Within r²SCAN, Ba3Sr3Sc2Ir2O12 (R32) is found to have an average volume per atom of 14.6 Å^3/atom.
Ni3Si4O12 (P-1) was studied in r²SCAN+U, where its compression modulus equals 43 GPa.
Within r²SCAN, Rb4Cu8ScGa11O24 (No. 10) is found to have a compression modulus of 148 GPa.
K2Nd18Te21 (No. 147) was studied in r²SCAN+rVV10, where its compression modulus equals 54 GPa.